Calculated properties

## SrHfPt (P4/nmm, #129)
r²SCAN results
dNN(Hf–Pt): 2.68 Å
dNN(Sr–Pt): 3.41 Å

## FeCuZn6 (P4/mmm)
r²SCAN results
magnetic moment per atom: 0.00 μ_B/atom

## Sr3Mg2Pd4 (C2/m, #12)
r²SCAN results
interband contribution to ε2 at 0.5 eV: 73
interband contribution to ε2 at 0.75 eV: 36
interband contribution to ε2 at 1 eV: 21
interband contribution to ε2 at 1.25 eV: 14
interband contribution to ε2 at 1.5 eV: 9.9
interband contribution to ε2 at 2 eV: 7.7

## Ba3Sr4Sn4 (Immm)
r²SCAN results
electron effective mass along b: 0.23 m₀
effective mass of electrons along the crystallographic a axis: 0.62 m₀
electron effective mass me* along the c direction: 1.3 m₀